Calculated properties

| Compound | Space group | System | Theory | Remark | Result |
|---|---|---|---|---|---|
| zinc-blende GaAs | - | cobalt interstitial defect (Co_{i}), defect conc. 1E20/cm3, q = +1, 2 unpaired e⁻, excl. free-carrier scattering | r2SCAN + T-matrix and Boltzmann transport | this method missed its lab check on dopants that give free carriers; the defect's scattering is probably a little low; leaves out scattering by the defect's spin or reorientation | mean inverse phonon lifetime at 0.5 THz from defect-induced force-constant changes alone 0.0057 ns⁻¹; mean inverse phonon lifetime at 1 THz from defect-induced force-constant changes alone 0.11 ns⁻¹; mean inverse phonon lifetime at 1.5 THz from defect-induced force-constant changes alone 0.99 ns⁻¹; mean inverse phonon lifetime at 2 THz from defect-induced force-constant changes alone 12 ns⁻¹; mean inverse phonon lifetime at 3 THz from defect-induced force-constant changes alone 19 ns⁻¹; mean inverse phonon lifetime at 4 THz from defect-induced force-constant changes alone 7.5 ns⁻¹ |
| wurtzite ZnO | P63mc | copper dopant on a zinc site (Cu_{Zn}), defect conc. 1E20/cm3, q = +1, 2 unpaired e⁻, excl. free-carrier scattering | HSE06 (partly with r2SCAN force constants) + T-matrix and Boltzmann transport | the same calculation in r2SCAN missed its lab check on dopants that give free carriers; the defect's scattering is probably a little low; leaves out scattering by the defect's spin or reorientation; the change in the bonds probably reaches beyond the atoms calculated; from a small supercell, whose images affect the defect strongly | mean inverse phonon lifetime at 1.5 THz from defect-induced force-constant changes alone 10 ns⁻¹; mean inverse phonon lifetime at 2 THz from defect-induced force-constant changes alone 36 ns⁻¹; mean inverse phonon lifetime at 3 THz from defect-induced force-constant changes alone 30 ns⁻¹; mean inverse phonon lifetime at 4 THz from defect-induced force-constant changes alone 28 ns⁻¹ |
| hexagonal GaN | - | cobalt dopant on a gallium site (Co_{Ga}), q = +2, defect density 1×10²⁰ cm⁻³, without phonon-carrier scattering | PBEsol (partly with r2SCAN force constants) + T-matrix and Boltzmann transport | the same calculation in r2SCAN missed its lab check on dopants that give free carriers; the defect's scattering is probably a little low; the change in the bonds probably reaches beyond the atoms calculated; from a small supercell, whose images affect the defect strongly | mean inverse phonon lifetime at 1 THz from defect-induced force-constant changes alone 0.0089 ns⁻¹; mean inverse phonon lifetime at 1.5 THz from defect-induced force-constant changes alone 0.060 ns⁻¹; mean inverse phonon lifetime at 2 THz from defect-induced force-constant changes alone 0.26 ns⁻¹; mean inverse phonon lifetime at 3 THz from defect-induced force-constant changes alone 2.3 ns⁻¹; mean inverse phonon lifetime at 4 THz from defect-induced force-constant changes alone 15 ns⁻¹; mean inverse phonon lifetime at 6 THz from defect-induced force-constant changes alone 48 ns⁻¹ |
| cubic MgO | Fm-3m | iron interstitial defect (Fe_{i}), defect conc. 1E20/cm3, q = +3, 5 unpaired e⁻, excl. free-carrier scattering | r2SCAN + T-matrix and Boltzmann transport | this method missed its lab check on dopants that give free carriers; the defect's scattering is probably a little low; leaves out scattering by the defect's spin or reorientation | mean inverse phonon lifetime at 2 THz from defect-induced force-constant changes alone 370 ns⁻¹; mean inverse phonon lifetime at 3 THz from defect-induced force-constant changes alone 660 ns⁻¹; mean inverse phonon lifetime at 4 THz from defect-induced force-constant changes alone 590 ns⁻¹; mean inverse phonon lifetime at 6 THz from defect-induced force-constant changes alone 330 ns⁻¹; mean inverse phonon lifetime at 8 THz from defect-induced force-constant changes alone 250 ns⁻¹; mean inverse phonon lifetime at 12 THz from defect-induced force-constant changes alone 340 ns⁻¹ |
| rhombohedral ZnInGaO4 | R3m | iron dopant on a gallium site (Fe_{Ga}), ordered configuration, charge state 0, spin S = 5/2, n_def = 1 × 10²⁰ cm⁻³ | r2SCAN + T-matrix and Boltzmann transport | this method missed its lab check; leaves out scattering by the defect's spin or reorientation; the real, disordered material conducts heat much less well | mean inverse phonon lifetime at 0.5 THz from defect-induced force-constant changes alone 0.00073 ns⁻¹ |
| cubic BAs | F-43m | interstitial Fe, charge +1, 3 unpaired electrons, no free-carrier scattering, 1e20 defects/cm³ | HSE06 (partly with r2SCAN force constants) + T-matrix and Boltzmann transport | the same calculation in r2SCAN missed its lab check on dopants that give free carriers; leaves out scattering by the defect's spin or reorientation; rough, as its electronic state depends on the k-points | mean inverse phonon lifetime at 1.5 THz from defect-induced force-constant changes alone 0.25 ns⁻¹; mean inverse phonon lifetime at 2 THz from defect-induced force-constant changes alone 0.93 ns⁻¹; mean inverse phonon lifetime at 3 THz from defect-induced force-constant changes alone 9.0 ns⁻¹; mean inverse phonon lifetime at 4 THz from defect-induced force-constant changes alone 56 ns⁻¹; mean inverse phonon lifetime at 6 THz from defect-induced force-constant changes alone 79 ns⁻¹; mean inverse phonon lifetime at 8 THz from defect-induced force-constant changes alone 75 ns⁻¹ |
| zinc-blende SiC | - | cobalt interstitial defect (Co_{i}), q = -1, defect density 1×10²⁰ cm⁻³, without phonon-carrier scattering | PBEsol (partly with r2SCAN force constants) + T-matrix and Boltzmann transport | the same calculation in r2SCAN missed its lab check on dopants that give free carriers; the defect's scattering is probably a little low | mean inverse phonon lifetime at 2 THz from defect-induced force-constant changes alone 0.089 ns⁻¹; mean inverse phonon lifetime at 3 THz from defect-induced force-constant changes alone 0.50 ns⁻¹; mean inverse phonon lifetime at 4 THz from defect-induced force-constant changes alone 1.7 ns⁻¹; mean inverse phonon lifetime at 6 THz from defect-induced force-constant changes alone 10 ns⁻¹; mean inverse phonon lifetime at 8 THz from defect-induced force-constant changes alone 47 ns⁻¹; mean inverse phonon lifetime at 12 THz from defect-induced force-constant changes alone 39 ns⁻¹ |
| zinc-blende ZnSe | F-43m | germanium dopant on a zinc site (Ge_{Zn}), q = +2, defect density 1×10²⁰ cm⁻³, without phonon-carrier scattering | PBEsol (partly with r2SCAN force constants) + T-matrix and Boltzmann transport | the same calculation in r2SCAN missed its lab check on dopants that give free carriers; the defect's scattering is probably a little low; the change in the bonds probably reaches beyond the atoms calculated | mean inverse phonon lifetime at 0.5 THz from defect-induced force-constant changes alone 0.021 ns⁻¹; mean inverse phonon lifetime at 1 THz from defect-induced force-constant changes alone 0.38 ns⁻¹; mean inverse phonon lifetime at 1.5 THz from defect-induced force-constant changes alone 9.2 ns⁻¹; mean inverse phonon lifetime at 2 THz from defect-induced force-constant changes alone 60 ns⁻¹; mean inverse phonon lifetime at 3 THz from defect-induced force-constant changes alone 33 ns⁻¹ |
| α-Ga2O3 | R-3c | B on Ga's site, charge +4, B relaxed off the site, no free-carrier scattering, 1e20 defects/cm³ | r2SCAN + T-matrix and Boltzmann transport | this method missed its lab check on dopants that give free carriers; the defect's scattering is probably a little low; rough, as an atom is too loosely held to be harmonic | mean inverse phonon lifetime at 1.5 THz from defect-induced force-constant changes alone 300 ns⁻¹; mean inverse phonon lifetime at 2 THz from defect-induced force-constant changes alone 240 ns⁻¹; mean inverse phonon lifetime at 3 THz from defect-induced force-constant changes alone 220 ns⁻¹; mean inverse phonon lifetime at 4 THz from defect-induced force-constant changes alone 180 ns⁻¹; mean inverse phonon lifetime at 6 THz from defect-induced force-constant changes alone 190 ns⁻¹; mean inverse phonon lifetime at 8 THz from defect-induced force-constant changes alone 200 ns⁻¹ |
| cubic BN | F-43m | hydrogen dopant on a nitrogen site (H_{N}), 1 x 10^20 uncharged defects per cm³, hydrogen relaxed away from the ideal site | HSE06 (partly with r2SCAN force constants) + T-matrix and Boltzmann transport | the same calculation in r2SCAN missed its lab check; from a small supercell, whose images affect the defect strongly; rough, as a distortion around the defect is nearly unstable | mean inverse phonon lifetime at 3 THz from defect-induced force-constant changes alone 1.3 ns⁻¹; mean inverse phonon lifetime at 4 THz from defect-induced force-constant changes alone 9.6 ns⁻¹; mean inverse phonon lifetime at 6 THz from defect-induced force-constant changes alone 240 ns⁻¹; mean inverse phonon lifetime at 8 THz from defect-induced force-constant changes alone 36 ns⁻¹; mean inverse phonon lifetime at 12 THz from defect-induced force-constant changes alone 180 ns⁻¹; mean inverse phonon lifetime at 16 THz from defect-induced force-constant changes alone 140 ns⁻¹ |